Simulation summary

PBEsol run on GeBiSbTe4, 2D slab (remark: doubtful) finished: conduction band minimum below the vacuum level = 4.3 eV
LDA run on SnGeBi4Te8, 2D slab (remark: doubtful) finished: conduction band minimum below the vacuum level = 5.0 eV
HSE06@PBE run on CdSeMoO6, 2D slab, both in-plane lattice constants changed by +1.5% finished: conduction band minimum below the vacuum level = 4.6 eV
RPBE run on WMoS4, 2D slab, both in-plane lattice constants changed by -1.5% finished: conduction band minimum below the vacuum level = 3.8 eV